| Formula | Space group | Case | Method | Remark | Result |
|---|---|---|---|---|---|
| InGaZnO4 (IGZO) | P2/m, monoclinic | pair made of a Zn-on-Ga antisite and a N substitutional on O, cation-ordered structure, O site coordinated by 2 Ga + 2 Zn, average distance 1.99 Å, total magnetic moment 2 μB for q = +2 and 1 μB for q = +1, metastable configuration for q = +2 | HSE | one charge is never the lowest (negative U); such barriers missed their lab check, and real ones can be far lower | classical barrier for electron capture at charge state +2 (configuration-coordinate diagram) 0.04 eV; activation barrier for capture of an electron at charge +2, Marcus model 0.06 eV; classical barrier to hole trapping by the defect in charge state +1, from configuration-coordinate curves 0.00 eV; Marcus hole-capture barrier, q = +1 0.01 eV |
| α-gallium(III) nitride | - | pair made of a Li substitutional on Ga and a B substitutional on Ga, spin state with total moment 0 μB for defect charge 0 and 1 μB for defect charge -1 | DD-r²SCAN | the same atoms are lower as another defect; a lower electronic state was found; the carrier changes its orbital on the way; one vibration describes it poorly; from an extrapolated curve; such barriers missed their lab check, and real ones can be far lower | classical barrier for electron capture at charge state 0 (configuration-coordinate diagram) 0.04 eV |
| ordered Hf0.5Zr0.5O2 | Pc, monoclinic | S substitutional on O, O site, CN = 1 Hf + 2 Zr, ⟨d⟩ = 2.11 Å, M = 0 μB (q = 0) and 1 μB (q = -1), metastable geometry for q = 0 | HSE | from an extrapolated curve; such barriers missed their lab check, and real ones can be far lower | classical barrier for electron capture at charge state 0 (configuration-coordinate diagram) 0.04 eV; activation barrier for capture of an electron at charge 0, Marcus model 0.06 eV |
| cubic yttria | - | Sn substitutional on Y, Y site surrounded by 6 O atoms averaging 2.28 Å away, m_tot(q = 0) = 1 μB, m_tot(q = -1) = 0 μB | DD-r²SCAN | one charge is never the lowest (negative U); from an extrapolated curve; such barriers missed their lab check, and real ones can be far lower | classical barrier for electron capture at charge state 0 (configuration-coordinate diagram) 0.27 eV |
| rhombohedral LAO | - | Al vacancy defect, spin state with total moment 0 μB for defect charge -1 and 1 μB for defect charge -2 | HISS | one charge is never the lowest (negative U); one vibration describes it poorly; from an extrapolated curve; such barriers missed their lab check, and real ones can be far lower | classical barrier for electron capture at charge state -1 (configuration-coordinate diagram) 0.11 eV; activation barrier for capture of an electron at charge -1, Marcus model 0.00 eV; Marcus hole-capture barrier, q = -2 0.34 eV |
| wurtzite zinc(II) oxide | P63mc, hexagonal | Cu substitutional on Zn, spin state with total moment 2 μB for defect charge +1 and 1 μB for defect charge 0 | HSE | the carrier changes its orbital on the way; from an extrapolated curve; such barriers missed their lab check, and real ones can be far lower | classical barrier for electron capture at charge state +1 (configuration-coordinate diagram) 0.93 eV; activation barrier for capture of an electron at charge +1, Marcus model 1.12 eV; Marcus hole-capture barrier, q = 0 0.08 eV |
| β-silicon nitride | - | pair made of a N vacancy defect and a C substitutional on Si, 3-coordinate N site, mean N–Si bond length 1.74 Å, spin-only moments 0 μB (charge -1) and 1 μB (charge -2), charge -2 in a higher-lying local minimum | HSE | such barriers missed their lab check, and real ones can be far lower | classical barrier for electron capture at charge state -1 (configuration-coordinate diagram) 0.09 eV; activation barrier for capture of an electron at charge -1, Marcus model 0.09 eV |
| bixbyite indium(III) oxide | - | pair made of a H interstitial defect and a C substitutional on O, total spin moment of 0 μB in the +3 charge state and 1 μB in the +2 charge state, with a metastable structure in the +3 charge state | DD-r²SCAN | it has rearranged away from the named sites; one charge is never the lowest (negative U); from an extrapolated curve; such barriers missed their lab check, and real ones can be far lower | classical barrier for electron capture at charge state +3 (configuration-coordinate diagram) 0.04 eV |
| 3C-silicon carbide | - | Fe substitutional on Si, spin state with total moment 4 μB for defect charge 0 and 5 μB for defect charge -1 | r²SCAN | from an extrapolated curve; such barriers missed their lab check, and real ones can be far lower | classical barrier to hole trapping by the defect in charge state -1, from configuration-coordinate curves 0.50 eV |
| diamond cubic silicon | - | pair made of a Cl interstitial defect and Sn at a substitutional site, spin state with total moment 0 μB for defect charge +1 and 1 μB for defect charge 0 | HISS | the pair isn't bound at some charges; one vibration describes it poorly; from an extrapolated curve; such barriers missed their lab check, and real ones can be far lower | classical barrier for electron capture at charge state +1 (configuration-coordinate diagram) 0.02 eV; activation barrier for capture of an electron at charge +1, Marcus model 0.03 eV; Marcus hole-capture barrier, q = 0 1.78 eV |
| monoclinic hafnia | P21/c, monoclinic | pair made of an O vacancy defect and a Hf vacancy defect, 3-coordinate O site, mean O–Hf bond length 2.08 Å, spin-only moments 0 μB (charge -2) and 1 μB (charge -3), charge -3 in a higher-lying local minimum | DD-r²SCAN | from an extrapolated curve; such barriers missed their lab check, and real ones can be far lower | classical barrier for electron capture at charge state -2 (configuration-coordinate diagram) 0.05 eV; activation barrier for capture of an electron at charge -2, Marcus model 0.05 eV |
| α-Al2O3 | R-3c | Mn on Al's site, net spin 4 μB at charge 0 and 5 μB at charge -1 | HISS | the carrier changes its orbital on the way; such barriers missed their lab check, and real ones can be far lower | classical barrier for electron capture at charge state 0 (configuration-coordinate diagram) 1.63 eV; activation barrier for capture of an electron at charge 0, Marcus model 1.64 eV; Marcus hole-capture barrier, q = -1 0.84 eV |
| zinc-blende GaP | F-43m | Cu on Ga's site, net spin 1 μB at charge -1 and 0 μB at charge -2 | HSE | from an extrapolated curve; such barriers missed their lab check, and real ones can be far lower | classical barrier to hole trapping by the defect in charge state -2, from configuration-coordinate curves 0.93 eV |
| zinc-blende boron arsenide | - | Ni substitutional on B, spin state with total moment 3 μB for defect charge 0 and 2 μB for defect charge -1 | r²SCAN | the carrier changes its orbital on the way; from an extrapolated curve; such barriers missed their lab check, and real ones can be far lower | classical barrier for electron capture at charge state 0 (configuration-coordinate diagram) 0.80 eV; classical barrier to hole trapping by the defect in charge state -1, from configuration-coordinate curves 0.28 eV |
| wurtzite beryllia | - | H interstitial defect, total spin moment of 0 μB in the +1 charge state and 1 μB in the 0 charge state, with a metastable structure in the 0 charge state | r²SCAN | one charge is never the lowest (negative U); from an extrapolated curve; such barriers missed their lab check, and real ones can be far lower | classical barrier for electron capture at charge state +1 (configuration-coordinate diagram) 0.03 eV; activation barrier for capture of an electron at charge +1, Marcus model 0.04 eV; Marcus hole-capture barrier, q = 0 0.58 eV |
| alpha-quartz silicon dioxide | P3221, trigonal | pair made of a Zr substitutional on Si and a Ge substitutional on Si, spin state with total moment 0 μB for defect charge 0 and 1 μB for defect charge -1 | r²SCAN | the same atoms are lower as another defect; the pair isn't bound at some charges; one vibration describes it poorly; such barriers missed their lab check, and real ones can be far lower | classical barrier to hole trapping by the defect in charge state -1, from configuration-coordinate curves 2.00 eV |
| rutile SnO2 | P42/mnm | Cu on Sn's site, net spin 4 μB at charge +1 and 3 μB at charge 0, in a metastable form at charge 0 | HISS | the spin is unsure; a real capture probably passes through an excited state; from an extrapolated curve; such barriers missed their lab check, and real ones can be far lower | classical barrier for electron capture at charge state +1 (configuration-coordinate diagram) 1.07 eV |
| rutile TiO2 | P42/mnm | Mo on Ti's site, net spin 1 μB at charge +1 and 2 μB at charge 0 | HSE | depends on the cell's size; the host also self-traps holes; such barriers missed their lab check, and real ones can be far lower | classical barrier to hole trapping by the defect in charge state 0, from configuration-coordinate curves 1.23 eV; Marcus hole-capture barrier, q = 0 0.76 eV |
| monoclinic ZrO2 | P21/c | Pt on Zr's site, net spin 1 μB at charge -1 and 0 μB at charge -2, in a metastable form at charge -2 | HISS | one charge is never the lowest (negative U); such barriers missed their lab check, and real ones can be far lower | classical barrier for electron capture at charge state -1 (configuration-coordinate diagram) 0.04 eV; activation barrier for capture of an electron at charge -1, Marcus model 0.03 eV |
| wurtzite aluminum nitride | P63mc, hexagonal | Sb substitutional on N, spin state with total moment 3 μB for defect charge +3 and 2 μB for defect charge +2 | HSE | the spin is unsure; such barriers missed their lab check, and real ones can be far lower | classical barrier to hole trapping by the defect in charge state +2, from configuration-coordinate curves 0.02 eV; Marcus hole-capture barrier, q = +2 0.01 eV |
| zinc-blende gallium(III) arsenide | - | Pd substitutional on Ga, spin state with total moment 3 μB for defect charge 0 and 2 μB for defect charge -1 | HSE | the spin is unsure; from an extrapolated curve; such barriers missed their lab check, and real ones can be far lower | classical barrier for electron capture at charge state 0 (configuration-coordinate diagram) 0.86 eV; classical barrier to hole trapping by the defect in charge state -1, from configuration-coordinate curves 0.26 eV |
| monoclinic gallium(III) oxide | - | pair made of a H interstitial defect and a Ga vacancy defect, Ga site surrounded by 4 O atoms averaging 1.84 Å away, m_tot(q = +2) = 2 μB, m_tot(q = +1) = 1 μB | DD-r²SCAN | the same atoms are lower as another defect; the carrier changes its orbital on the way; one vibration describes it poorly; the host also self-traps holes; from an extrapolated curve; such barriers missed their lab check, and real ones can be far lower | classical barrier to hole trapping by the defect in charge state +1, from configuration-coordinate curves 0.00 eV |
| sinoite (disilicon dinitride oxide) | - | Fe substitutional on Si, spin state with total moment 5 μB for defect charge -1 and 4 μB for defect charge -2 | r²SCAN | such barriers missed their lab check, and real ones can be far lower | classical barrier for electron capture at charge state -1 (configuration-coordinate diagram) 0.17 eV; activation barrier for capture of an electron at charge -1, Marcus model 0.14 eV |